Computed values

When TlInCl2 (P21/m) is calculated with DD-RSH-CAM with spin-orbit coupling, the calculated band gap is 2.38 eV.
When SnGeSe₃ (Cmc2₁, no. 36) is calculated with r2SCAN+rVV10, the ΔH_f is -0.30 eV per atom.
When Na₂RuONCl₅ (Pmn2₁, no. 31) is calculated with r2SCANh, the ΔH_f is -1.22 eV per atom.
When Sr₅Cu₆ThO₁₂ (C2/m, no. 12) is calculated with r2SCAN+rVV10, the crystal density is 6.58 g cm⁻³, the formation energy ΔE_cp relative to the most competing phases is 41 meV per atom, the cohesive energy is 5.27 eV per atom and the electronic DOS g(E_F) is 0.14 per eV per atom.
When hafnium nitride iodide (R3̄m, no. 166) is calculated with DFT-r2SCAN, the electronic part of the relative permittivity (ε_el) is 6.22.
When TlSbS2 (C2/c) is calculated with r2SCAN+rVV10, the crystal density is 5.97 g cm⁻³, the formation energy ΔE_cp relative to the most competing phases is 21 meV per atom and the cohesive energy is 3.22 eV per atom. Experiment gives TlSbS2 (weissbergite, P-1) a density of 5.79 g/cm³.
We ran DFT-HSE06 on Cs₃GaWO₆ (P2, no. 3) and found that its calculated E_g (direct) is 4.92 eV.
We ran Boltzmann equation in r2SCAN on rubidium tellurite (P3̄, no. 147) (temperature: 300) and found that its average frequency-normalised phonon linewidth at 300 K (Boltzmann transport, r2SCAN) is 18.9 %.
We ran self-consistent phonons (a learned potential corrected by r2SCAN+rVV10, on DFT's structure as the potential relaxed it when warm) on lithium astatide (Fm3̄m, no. 225) (temperature: 300) and found that its static ω_min in the supercell (SCPH, r2SCAN-corrected ML potential, T = 300 K) is 21 cm⁻¹, its lowest cell-doubling ω_static (SCPH, 300 K, r2SCAN-corrected MLP) is 34 cm⁻¹, its static SCPH frequency of the lowest zone-center optical mode at 300 K using an r2SCAN-corrected MLIP is 132 cm⁻¹, its lowest optical ω_static(Γ), if polar (SCPH, 300 K, r2SCAN-corrected MLP) is 132 cm⁻¹, its σ^A(300 K) from SCPH with the geometry optimized by an r²SCAN+rVV10-corrected ML potential is 0.46 and its vibrational free energy at 300 K from SCPH with an r2SCAN-corrected potential is -63.1 meV per atom.
When KSbTe2 (R-3m) is calculated with r2SCAN+rVV10, the lowest zone-center optical phonon frequency is 64 cm⁻¹ and the highest optical phonon frequency for q → 0 including the nonanalytic term is 170 cm⁻¹.
When Cu₂MgSiSe₄ (I4̄2m, no. 121) (temperature: 300) is calculated with Boltzmann equation in PET-MAD, on a structure that the potential relaxed and DFT didn't, the relative weight of the Wigner coherence term in κ_lat at 300 K (BTE with an ML interatomic potential) is 3 %, the relative contribution of four-phonon processes to the scattering of heat-carrying modes at 300 K, from the Boltzmann transport equation with a machine-learned potential is 15 % and the Λ_50 at 300 K (phonon BTE, MLIP) is 107.2 nm.
When Zr₂NbSi (I4̄, no. 82) is calculated with DFT-r2SCAN, the net magnetization is 0.00 μB per atom.
We ran DFT-r2SCAN on Ba3Nb6Si4O26 (P-62m) and found that its calculated Kane energy parameter of the lowest vertical band-to-band transition is 0.00 eV.
When LaPd2Ga2 (P4/nmm) is calculated with DFT-r2SCAN, the ΔH_f is -0.87 eV per atom.
When 3R-MoSe2 (R3m) is calculated with HSE06, on the structure from r2SCAN+rVV10, the electronic contribution to the relative permittivity at the HSE06 level is 12.64. When MoSe2 (2H, P63/mmc) is measured, the electronic permittivity is 17.1 (in the basal plane, infrared reflectivity).
We ran DFT-r2SCAN on Mg3CuZn5 (P63/mcm) and found that its crystal density is 5.48 g cm⁻³, its cohesive energy is 2.00 eV per atom and its electronic DOS g(E_F) is 0.281 per eV per atom.